Relaxed structures from a DFT study of these cases:
- a regular Si-Si bond with added 2 Cl near the interface of nitrided SiO2 on Si(001)
- a regular Si-Si bond near the interface of nitrided SiO2 on Si(001)

They can include metastable forms and reference structures, such as a clean host or a free molecule. Learned potentials proposed many of the starting structures, and made any amorphous part.

A periodic cell (Cl2H5N9O79Si169), relaxed in r2SCAN:
264
Lattice="12.1738 0 0 0 12.1738 0 0.1774 0.0424 29.7856" pbc="T T T"
O 0.751 5.768 0.131
O 4.856 9.841 0.179
O 7.212 2.598 0.304
Si 1.61 0.277 0.381
Si 10.701 11.705 0.353
Si 4.037 5.385 0.548
Si 8.765 3.042 0.562
O 1.289 3.408 0.64
Si 10.774 7.88 0.595
Si 6.356 10.348 0.625
Si 5.786 1.905 0.667
Si 8.492 6.994 0.723
Si 3.413 9.265 0.732
Si 0.08 6.343 1.556
Si 9.791 1.256 1.734
Si 1.411 2.209 1.747
Si 10.949 9.869 1.823
Si 4.858 3.665 1.892
Si 8.62 4.966 1.88
Si 3.766 7.286 1.883
Si 7.355 8.638 1.91
Si 6.111 0.033 2.003
Si 2.417 10.928 1.971
Si 11.64 1.854 3.093
Si 10.565 5.452 3.086
Si 1.841 6.767 3.12
Si 8.029 0.623 3.217
Si 3.08 2.983 3.24
Si 6.741 4.335 3.185
Si 5.563 7.927 3.247
Si 9.167 9.292 3.251
Si 0.596 10.311 3.256
Si 4.24 11.649 3.293
Si 9.867 7.34 4.444
Si 0.032 0.046 4.523
Si 7.383 2.491 4.519
Si 11.061 3.664 4.514
Si 2.435 4.899 4.475
Si 6.16 6.118 4.593
Si 1.26 8.518 4.587
Si 4.904 9.776 4.566
Si 3.702 1.262 4.672
Si 8.582 11.042 4.661
Si 1.831 0.658 5.933
Si 5.574 1.884 5.926
Si 9.209 3.104 5.874
Si 0.667 4.304 5.9
Si 4.276 5.516 5.863
Si 8.037 6.742 5.861
Si 11.61 7.94 5.919
Si 3.091 9.161 5.922
Si 6.723 10.406 5.938
Si 10.43 11.639 5.958
Si 4.923 3.718 7.245
Si 7.388 8.56 7.24
Si 6.14 0.062 7.296
Si 9.805 1.303 7.276
Si 1.268 2.505 7.281
Si 8.61 4.93 7.25
Si 0.058 6.124 7.271
Si 3.703 7.328 7.262
Si 11.029 9.783 7.279
Si 2.468 11.002 7.256
Si 7.982 0.676 8.627
Si 11.618 1.921 8.64
Si 3.107 3.124 8.62
Si 6.752 4.333 8.592
Si 10.415 5.544 8.634
Si 1.884 6.737 8.637
Si 5.551 7.945 8.594
Si 9.19 9.189 8.625
Si 0.679 10.392 8.638
Si 4.28 11.642 8.61
Si 4.898 9.791 9.917
Si 0.073 0.077 9.956
Si 3.699 1.308 9.969
Si 7.376 2.517 9.962
Si 11.037 3.749 10.006
Si 2.523 4.936 10.023
Si 6.145 6.133 9.983
Si 9.789 7.364 9.995
Si 1.28 8.565 9.994
Si 8.588 11.021 9.976
Si 1.877 0.716 11.328
Si 5.541 1.905 11.302
Si 9.195 3.161 11.329
Si 7.958 6.724 11.347
Si 11.612 8.002 11.344
Si 3.12 9.16 11.336
Si 6.705 10.418 11.261
Si 10.432 11.655 11.31
Si 0.693 4.339 11.378
Si 4.347 5.567 11.406
Si 6.134 0.067 12.63
Si 9.868 1.345 12.631
Si 7.227 8.566 12.591
Si 2.502 11.031 12.606
Si 5.01 3.711 12.711
Si 0.076 6.191 12.698
Si 10.995 9.843 12.689
Si 1.294 2.516 12.755
Si 8.6 4.935 12.77
Si 3.72 7.396 12.808
Si 8.014 0.735 13.88
Si 9.011 9.252 13.854
Si 3.196 3.101 14.042
Si 0.702 10.498 13.995
Si 4.311 11.581 13.984
Si 11.603 1.959 14.12
Si 10.456 5.608 14.079
Si 1.835 6.802 14.127
Si 6.806 4.27 14.169
Si 5.573 7.977 14.187
Si 9.697 7.515 15.218
Si 8.437 11.084 15.208
Si 3.796 1.224 15.343
Si 12.189 0.076 15.43
Si 2.55 4.916 15.386
Si 1.24 8.719 15.441
Si 7.48 2.374 15.454
Si 11.111 3.854 15.531
Si 4.95 9.889 15.515
Si 6.19 6.068 15.552
Si 11.226 8.909 16.258
Si 10.387 11.083 16.456
Si 5.772 1.269 16.636
Si 1.888 0.856 16.654
Si 7.996 7 16.739
Si 6.587 11.193 16.678
Si 9.369 2.969 16.825
Si 1 3.888 16.795
Si 4.169 5.85 16.798
Si 3.189 8.933 16.802
O 3.678 7.391 17.026
O 1.514 2.373 17.14
O 7.245 8.468 17.056
Cl 11.295 6.432 17.573
H 10.994 8.804 17.721
Cl 10.791 1.736 17.803
H 5.552 1.799 18.008
O 2.275 12.107 17.957
O 8.68 3.555 18.216
O 1.064 4.615 18.242
N 9.942 11.018 18.176
O 4.126 5.198 18.305
N 7.152 10.774 18.33
O 0.426 10.348 18.433
N 3.021 9.495 18.454
Si 7.024 9.067 18.556
Si 1.941 10.778 18.823
Si 8.499 11.617 18.984
O 8.229 1.081 19.115
Si 8.359 6.604 19.089
O 5.55 8.685 19.059
Si 11.171 10.316 19.2
Si 8.277 2.666 19.544
O 7.063 5.733 19.494
O 8.079 8.206 19.474
Si 11.138 7.128 19.557
Si 4.051 8.729 19.633
Si 0.883 5.018 19.785
Si 3.766 5.587 19.852
N 9.796 6.069 19.945
O 6.807 3.175 20.042
O 3.646 7.199 20.007
O 0.394 6.567 20.065
N 10.954 8.775 20.101
O 11.811 4.16 20.38
O 2.378 4.919 20.389
O 1.969 11.065 20.412
O 11.28 11.482 20.355
O 8.696 11.145 20.532
Si 6.51 4.683 20.588
Si 10.29 4.624 20.826
O 4.934 4.935 20.763
N 9.33 3.15 20.852
O 4.042 9.639 20.981
Si 10.03 11.546 21.38
Si 2.902 10.587 21.641
O 7.363 5.003 21.935
Si 10.707 8.877 21.85
O 9.829 0.756 22.1
O 9.438 8.018 22.345
O 3.439 11.948 22.322
Si 9.304 2.248 22.357
O 10.453 5.175 22.358
O 10.365 10.364 22.403
O 12.033 8.421 22.656
O 2.142 9.696 22.741
O 5.818 0.451 23.121
O 7.848 2.131 23.087
O 10.397 2.837 23.385
Si 7.054 5.591 23.407
O 5.464 5.414 23.497
Si 4.274 0.297 23.586
O 0.439 4.307 23.624
Si 11.002 4.315 23.613
O 7.376 7.166 23.608
Si 0.959 9.092 23.638
Si 8.723 8.055 23.81
Si 6.963 1.145 24.036
O 2.91 5.181 24.014
O 3.845 1.758 24.179
O 8.421 9.555 24.364
O 7.837 4.721 24.528
O 1.473 7.919 24.622
O 0.376 10.276 24.559
O 7.875 12.143 24.612
Si 1.584 4.579 24.72
Si 4.379 5.375 24.66
H 9.595 7.378 24.762
O 4.099 11.373 24.764
O 10.42 4.871 25.009
O 10.283 11.417 25.084
Si 8.741 10.923 25.186
O 6.172 1.897 25.276
Si 4.622 2.422 25.47
O 4.662 4.044 25.543
O 4.529 6.753 25.494
O 1.888 3.25 25.575
Si 8.972 4.563 25.677
Si 11.665 10.904 25.741
O 1.088 5.62 25.827
O 5.345 9.363 25.881
Si 0.916 7.193 25.959
O 11.519 7.42 26.22
Si 4.335 10.616 26.155
O 8.98 3.064 26.284
Si 5.269 7.834 26.454
O 0.353 12.04 26.495
O 2.962 9.955 26.729
O 8.393 10.701 26.745
O 6.753 7.342 26.782
N 3.765 2.004 26.925
O 8.701 5.6 26.866
O 11.267 9.857 26.899
Si 2.289 2.902 27.104
O 1.716 7.704 27.253
O 9.234 8.147 27.256
Si 10.828 8.377 27.319
O 4.842 11.703 27.264
O 10.784 1.45 27.485
Si 8.151 6.975 27.485
Si 9.375 2.213 27.61
Si 2.871 8.687 27.746
Si 12.237 0.821 27.775
H 7.257 1.283 27.829
O 1.142 2.004 27.765
O 4.311 7.923 27.763
N 8.225 0.993 27.896
Si 4.209 0.805 28.065
O 2.342 4.23 28.055
Si 8.449 11.497 28.151
O 9.541 3.283 28.837
O 11.366 8.084 28.8
O 9.869 11.283 28.925
O 2.945 0.382 28.986
O 5.354 1.443 29.016
O 7.293 10.802 29.038
O 7.924 6.782 29.06
H 5.118 5.63 29.171
O 2.56 9.144 29.25
N 0.21 0.085 29.356
Si 2.095 4.698 29.607

A periodic cell (Cl2H5N9O79Si169), relaxed in r2SCAN:
264
Lattice="12.1738 0 0 0 12.1738 0 0.1774 0.0424 29.7856" pbc="T T T"
O 0.753 5.771 0.133
O 4.866 9.843 0.175
O 7.217 2.589 0.31
Si 10.696 11.724 0.345
Si 1.612 0.285 0.376
Si 4.046 5.382 0.547
Si 8.765 3.05 0.561
O 1.303 3.414 0.644
Si 10.78 7.877 0.595
Si 6.362 10.363 0.617
Si 5.785 1.907 0.666
Si 8.497 6.996 0.728
Si 3.422 9.272 0.73
Si 0.083 6.336 1.562
Si 9.796 1.262 1.736
Si 1.421 2.209 1.746
Si 10.951 9.871 1.808
Si 4.861 3.66 1.895
Si 8.62 4.964 1.885
Si 3.77 7.283 1.875
Si 7.359 8.642 1.903
Si 6.109 0.033 2.005
Si 2.422 10.93 1.968
Si 11.652 1.837 3.095
Si 10.573 5.428 3.086
Si 1.852 6.746 3.12
Si 8.036 0.607 3.213
Si 3.09 2.964 3.244
Si 6.747 4.314 3.188
Si 5.571 7.908 3.238
Si 9.178 9.274 3.244
Si 0.602 10.293 3.245
Si 4.245 11.632 3.295
Si 9.874 7.314 4.437
Si 0.044 0.02 4.521
Si 7.389 2.466 4.522
Si 11.069 3.638 4.519
Si 2.442 4.874 4.478
Si 6.161 6.093 4.591
Si 1.264 8.496 4.58
Si 4.91 9.75 4.559
Si 3.71 1.238 4.676
Si 8.591 11.019 4.652
Si 1.846 0.618 5.939
Si 5.586 1.845 5.929
Si 9.219 3.064 5.878
Si 0.68 4.263 5.907
Si 4.284 5.476 5.868
Si 8.044 6.7 5.852
Si 11.619 7.899 5.912
Si 3.101 9.123 5.915
Si 6.736 10.366 5.926
Si 10.443 11.6 5.95
Si 8.612 4.887 7.249
Si 7.393 8.513 7.226
Si 6.155 0.012 7.288
Si 9.819 1.255 7.273
Si 1.283 2.458 7.291
Si 4.928 3.67 7.253
Si 0.063 6.081 7.271
Si 3.706 7.288 7.26
Si 11.038 9.738 7.269
Si 2.489 10.956 7.259
Si 7.998 0.611 8.618
Si 11.632 1.86 8.642
Si 3.125 3.053 8.642
Si 6.758 4.282 8.597
Si 10.421 5.486 8.631
Si 1.893 6.681 8.636
Si 5.561 7.894 8.586
Si 9.198 9.124 8.605
Si 0.695 10.331 8.626
Si 4.313 11.575 8.616
Si 7.387 2.447 9.946
Si 4.929 9.725 9.934
Si 0.088 12.177 9.947
Si 3.729 1.22 9.991
Si 11.041 3.685 10.003
Si 2.532 4.877 10.022
Si 6.142 6.087 9.981
Si 9.79 7.305 9.986
Si 1.289 8.507 9.992
Si 8.594 10.942 9.96
Si 1.894 0.604 11.334
Si 5.584 1.823 11.316
Si 9.197 3.077 11.317
Si 7.96 6.663 11.34
Si 11.619 7.923 11.334
Si 3.138 9.083 11.333
Si 6.746 10.326 11.29
Si 10.442 11.552 11.278
Si 0.701 4.268 11.368
Si 4.348 5.517 11.412
Si 9.877 1.23 12.579
Si 7.27 8.479 12.646
Si 2.505 10.913 12.644
Si 1.325 2.424 12.714
Si 5.042 3.655 12.687
Si 8.601 4.864 12.736
Si 12.248 6.114 12.691
Si 10.984 9.752 12.684
Si 6.181 12.149 12.658
Si 3.711 7.342 12.834
Si 8.08 0.637 13.914
Si 9.079 9.11 13.932
Si 11.604 1.875 14.029
Si 3.222 3.045 13.989
Si 10.452 5.494 14.044
Si 0.689 10.272 14.023
Si 4.324 11.515 13.989
Si 1.813 6.729 14.148
Si 6.816 4.238 14.161
Si 5.567 7.933 14.213
Si 0.25 0.03 15.232
Si 3.847 1.199 15.304
Si 2.588 4.842 15.335
Si 9.745 7.346 15.323
Si 8.413 10.942 15.251
Si 7.5 2.329 15.408
Si 11.124 3.739 15.478
Si 6.187 6.032 15.576
Si 1.111 8.542 15.588
Si 4.91 9.846 15.55
H 11.311 11.604 16.204
Si 1.975 0.837 16.636
Si 5.793 1.276 16.607
Si 1.008 3.813 16.678
Si 10.146 10.508 16.732
Si 6.541 11.196 16.701
Si 9.373 2.894 16.758
Si 4.161 5.812 16.782
Si 7.958 7.02 16.774
Si 11.204 8.349 16.835
Si 3.119 8.874 16.813
O 3.655 7.348 17.024
O 7.268 8.544 17.042
O 1.52 2.315 17.131
Cl 10.71 5.463 17.273
Cl 10.718 1.55 17.678
O 2.302 12.07 17.932
H 5.566 1.825 17.971
O 8.65 3.484 18.129
O 1.115 4.658 18.054
O 4.147 5.189 18.297
N 7.088 10.836 18.376
N 9.83 10.936 18.355
Si 6.976 9.124 18.545
N 2.931 9.459 18.459
O 0.34 10.468 18.471
Si 1.903 10.78 18.825
O 5.484 8.738 18.971
Si 8.339 6.726 19.101
Si 8.406 11.653 19.12
O 8.217 1.117 19.214
Si 11.102 7.489 19.244
Si 11.164 10.483 19.373
Si 8.279 2.734 19.53
Si 0.845 5.214 19.529
O 7.089 5.799 19.54
O 0.38 6.784 19.51
O 8.01 8.313 19.506
Si 4.018 8.755 19.621
Si 3.751 5.62 19.824
N 9.845 6.317 19.844
O 6.807 3.238 20.033
O 3.686 7.228 20.014
O 11.812 4.403 20.242
N 10.989 8.966 20.205
O 2.285 5.082 20.27
O 1.943 11.088 20.411
O 11.21 11.723 20.42
Si 6.495 4.736 20.599
Si 10.31 4.843 20.721
O 8.626 11.22 20.676
N 9.344 3.32 20.796
O 4.904 4.954 20.751
O 4.026 9.677 20.962
Si 9.975 11.68 21.481
Si 2.889 10.618 21.639
Si 10.698 8.983 21.912
O 7.33 5.055 21.959
O 9.764 0.913 22.144
Si 9.258 2.427 22.319
O 10.484 5.338 22.276
O 3.448 11.974 22.312
O 9.394 8.155 22.362
O 10.405 10.494 22.468
O 11.992 8.467 22.735
O 2.122 9.731 22.738
O 7.79 2.274 23.042
O 5.828 0.495 23.123
O 10.331 3.016 23.36
Si 7.02 5.664 23.421
O 5.43 5.483 23.501
Si 4.282 0.327 23.579
O 0.414 4.397 23.612
Si 10.98 4.477 23.553
O 7.339 7.244 23.603
Si 0.96 9.13 23.67
Si 8.664 8.166 23.814
Si 6.968 1.245 24.006
O 2.88 5.24 24.03
O 3.839 1.784 24.173
O 8.345 9.673 24.344
O 7.935 0.112 24.587
O 7.799 4.808 24.556
O 1.497 7.952 24.636
O 0.401 10.31 24.608
Si 1.551 4.63 24.724
Si 4.352 5.424 24.669
H 9.533 7.514 24.786
O 4.102 11.396 24.751
O 10.388 5.037 24.946
O 10.289 11.444 25.107
Si 8.726 11.019 25.176
O 6.168 1.966 25.261
Si 4.611 2.463 25.46
O 4.633 4.084 25.537
O 4.517 6.789 25.519
O 1.859 3.292 25.569
Si 8.98 4.654 25.659
O 1.051 5.658 25.844
Si 11.669 10.941 25.771
O 5.343 9.394 25.883
Si 0.909 7.235 25.966
Si 4.331 10.647 26.148
O 11.514 7.5 26.205
O 9.038 3.151 26.263
Si 5.268 7.87 26.467
O 0.357 12.09 26.504
O 2.96 9.985 26.729
O 8.355 10.78 26.727
O 6.755 7.383 26.791
N 3.755 2.038 26.915
O 8.728 5.667 26.873
O 11.273 9.915 26.951
Si 2.28 2.939 27.094
O 1.714 7.733 27.263
O 9.228 8.216 27.284
Si 10.827 8.426 27.333
O 4.838 11.739 27.25
O 10.789 1.502 27.492
Si 8.155 7.028 27.495
Si 9.385 2.279 27.591
Si 2.869 8.719 27.749
Si 12.237 0.866 27.785
H 7.258 1.356 27.782
O 1.144 2.045 27.779
O 4.312 7.962 27.778
N 8.224 1.062 27.863
O 2.343 4.264 28.05
Si 4.2 0.836 28.054
Si 8.434 11.565 28.139
O 9.532 3.327 28.838
O 11.372 8.078 28.801
O 9.853 11.339 28.913
O 2.941 0.397 28.976
O 5.343 1.467 29.012
O 7.286 10.863 29.035
O 7.923 6.805 29.066
H 5.129 5.621 29.171
O 2.558 9.172 29.254
N 0.206 0.11 29.357
Si 2.101 4.707 29.608

A periodic cell (Cl2H5N9O79Si169), relaxed in r2SCAN:
264
Lattice="12.1738 0 0 0 12.1738 0 0.1774 0.0424 29.7856" pbc="T T T"
O 0.752 5.767 0.131
O 4.869 9.84 0.171
O 7.218 2.588 0.31
Si 10.7 11.72 0.343
Si 1.618 0.284 0.375
Si 4.044 5.38 0.548
Si 8.765 3.048 0.564
O 1.302 3.41 0.641
Si 10.777 7.875 0.596
Si 6.365 10.361 0.615
Si 5.785 1.905 0.665
Si 8.494 6.995 0.73
Si 3.424 9.271 0.727
Si 0.082 6.333 1.559
Si 9.795 1.257 1.736
Si 1.421 2.206 1.746
Si 10.95 9.869 1.809
Si 4.86 3.658 1.896
Si 8.617 4.962 1.887
Si 3.768 7.283 1.874
Si 7.357 8.64 1.907
Si 6.108 0.03 2.004
Si 2.424 10.928 1.968
Si 11.651 1.834 3.095
Si 10.57 5.429 3.087
Si 1.85 6.744 3.119
Si 8.034 0.605 3.215
Si 3.089 2.962 3.246
Si 6.744 4.312 3.192
Si 5.568 7.906 3.241
Si 9.176 9.274 3.247
Si 0.602 10.291 3.244
Si 4.246 11.629 3.298
Si 9.87 7.313 4.441
Si 0.042 0.018 4.522
Si 7.386 2.463 4.526
Si 11.066 3.636 4.518
Si 2.439 4.872 4.48
Si 6.157 6.091 4.595
Si 1.262 8.494 4.58
Si 4.906 9.747 4.564
Si 3.709 1.236 4.679
Si 8.586 11.017 4.657
Si 1.844 0.614 5.94
Si 5.583 1.844 5.937
Si 9.217 3.062 5.88
Si 0.675 4.262 5.906
Si 4.28 5.472 5.874
Si 8.039 6.701 5.857
Si 11.617 7.899 5.914
Si 3.096 9.119 5.921
Si 6.731 10.364 5.933
Si 10.44 11.599 5.952
Si 7.386 8.511 7.236
Si 6.148 0.009 7.297
Si 9.815 1.252 7.277
Si 1.276 2.456 7.289
Si 4.923 3.668 7.263
Si 8.61 4.886 7.25
Si 0.06 6.08 7.272
Si 3.701 7.283 7.267
Si 11.035 9.736 7.272
Si 2.482 10.952 7.264
Si 7.995 0.608 8.624
Si 11.629 1.856 8.644
Si 3.112 3.047 8.645
Si 6.759 4.283 8.602
Si 10.418 5.487 8.633
Si 1.888 6.675 8.644
Si 5.551 7.893 8.597
Si 9.196 9.123 8.611
Si 0.688 10.329 8.633
Si 4.302 11.573 8.625
Si 4.912 9.724 9.948
Si 3.703 1.215 9.999
Si 7.38 2.445 9.95
Si 11.04 3.684 9.999
Si 2.523 4.868 10.033
Si 6.146 6.088 9.991
Si 9.792 7.305 9.993
Si 1.284 8.502 9.996
Si 8.593 10.94 9.968
Si 0.082 12.175 9.957
Si 5.561 1.827 11.306
Si 9.199 3.076 11.311
Si 11.62 7.922 11.343
Si 6.737 10.329 11.288
Si 10.44 11.55 11.294
Si 1.878 0.588 11.362
Si 0.692 4.251 11.38
Si 4.35 5.505 11.412
Si 7.964 6.676 11.353
Si 3.117 9.087 11.353
Si 9.865 1.235 12.587
Si 6.146 12.156 12.636
Si 1.299 2.408 12.742
Si 5.027 3.643 12.7
Si 8.597 4.859 12.729
Si 0.076 6.107 12.694
Si 7.276 8.499 12.663
Si 11.005 9.752 12.701
Si 2.46 10.894 12.694
Si 3.723 7.331 12.822
Si 8.032 0.66 13.877
Si 9.083 9.185 13.939
Si 3.208 3.021 14.009
Si 10.444 5.49 14.038
Si 4.314 11.499 13.982
Si 11.606 1.776 14.066
Si 1.842 6.696 14.135
Si 0.651 10.281 14.115
Si 6.816 4.23 14.158
Si 5.569 7.93 14.21
Si 3.804 1.157 15.308
Si 9.7 7.385 15.262
Si 8.445 11.033 15.251
Si 7.489 2.325 15.42
Si 11.156 3.68 15.412
Si 2.589 4.825 15.358
Si 4.932 9.844 15.546
Si 12.203 12.112 15.451
Si 6.182 6.02 15.56
Si 1.156 8.469 15.594
H 10.905 9.659 16.443
Si 1.915 0.771 16.631
Si 5.763 1.266 16.608
Si 10.357 11.099 16.57
Si 1.025 3.781 16.712
Si 7.947 7.01 16.744
Si 6.569 11.207 16.682
Si 9.39 2.926 16.752
Si 4.179 5.788 16.793
Si 3.159 8.85 16.816
Si 11.313 7.905 16.854
O 3.714 7.333 17.045
O 7.26 8.524 17.03
O 1.538 2.279 17.111
Cl 11.095 5.705 17.166
Cl 10.799 1.709 17.786
O 2.317 12.051 17.945
H 5.545 1.81 17.975
O 8.712 3.589 18.117
O 1.168 4.548 18.14
O 4.167 5.169 18.311
N 7.161 10.848 18.339
N 9.933 11.06 18.258
O 0.379 10.397 18.426
Si 7.033 9.141 18.529
N 2.981 9.443 18.459
Si 1.928 10.745 18.817
O 5.553 8.778 19.013
Si 8.485 11.697 19.035
O 8.251 1.166 19.129
Si 8.381 6.724 19.071
Si 11.147 7.499 19.292
Si 11.195 10.503 19.308
Si 8.317 2.774 19.491
O 8.091 8.319 19.459
Si 0.893 5.196 19.58
O 7.123 5.833 19.554
O 0.422 6.772 19.561
Si 4.074 8.762 19.629
Si 3.793 5.622 19.838
N 9.895 6.293 19.796
O 6.842 3.264 19.993
O 3.753 7.229 20.012
N 10.991 8.996 20.181
O 11.845 4.399 20.285
O 2.333 5.098 20.319
O 1.945 11.045 20.405
O 11.293 11.715 20.393
Si 6.533 4.748 20.594
O 8.707 11.26 20.59
Si 10.337 4.846 20.727
N 9.365 3.337 20.78
O 4.945 4.954 20.76
O 4.049 9.677 20.973
Si 10.039 11.709 21.427
Si 2.898 10.606 21.638
Si 10.702 9.02 21.89
O 7.359 5.043 21.964
O 9.82 0.94 22.092
Si 9.274 2.434 22.298
O 10.483 5.359 22.278
O 9.398 8.185 22.331
O 3.44 11.972 22.306
O 10.41 10.528 22.444
O 11.993 8.49 22.709
O 2.141 9.72 22.746
O 7.805 2.253 23.01
O 5.828 0.495 23.103
O 10.328 3.034 23.351
Si 7.038 5.658 23.422
O 5.446 5.491 23.497
Si 4.283 0.326 23.568
O 0.415 4.41 23.612
Si 10.98 4.491 23.554
O 7.373 7.234 23.601
Si 0.96 9.133 23.66
Si 8.69 8.17 23.796
Si 6.973 1.239 23.984
O 2.889 5.236 24.018
O 3.843 1.782 24.164
O 8.361 9.668 24.34
O 7.937 0.105 24.568
O 7.804 4.793 24.559
O 1.475 7.945 24.626
O 0.402 10.315 24.596
Si 1.56 4.632 24.719
Si 4.36 5.424 24.658
H 9.585 7.522 24.747
O 4.114 11.396 24.743
O 10.39 5.042 24.95
O 10.294 11.451 25.101
O 6.177 1.967 25.238
Si 8.732 11.019 25.168
Si 4.619 2.461 25.448
O 4.641 4.082 25.524
O 4.514 6.789 25.512
O 1.865 3.291 25.561
Si 8.984 4.648 25.664
O 1.071 5.657 25.846
Si 11.671 10.939 25.764
O 5.346 9.392 25.879
Si 0.906 7.232 25.966
Si 4.338 10.647 26.142
O 11.509 7.478 26.213
O 9.049 3.146 26.265
Si 5.265 7.868 26.462
O 0.359 12.082 26.505
O 2.964 9.99 26.721
O 8.358 10.784 26.719
O 6.75 7.375 26.789
N 3.764 2.038 26.906
O 8.723 5.66 26.876
O 11.271 9.903 26.932
Si 2.287 2.936 27.086
O 4.844 11.739 27.245
O 1.708 7.746 27.257
O 9.223 8.211 27.271
Si 10.822 8.419 27.328
O 10.795 1.499 27.496
Si 8.151 7.024 27.494
Si 9.391 2.275 27.596
Si 2.869 8.726 27.743
Si 12.243 0.861 27.784
H 7.264 1.355 27.795
O 1.152 2.039 27.768
O 4.308 7.961 27.771
N 8.23 1.059 27.867
Si 4.205 0.837 28.049
O 2.347 4.258 28.048
Si 8.44 11.56 28.136
O 9.535 3.325 28.842
O 11.361 8.083 28.8
O 9.861 11.333 28.907
O 2.946 0.399 28.973
O 5.348 1.467 29.008
O 7.294 10.857 29.034
O 7.922 6.809 29.065
H 5.13 5.62 29.173
O 2.561 9.179 29.249
N 0.212 0.108 29.357
Si 2.101 4.703 29.606
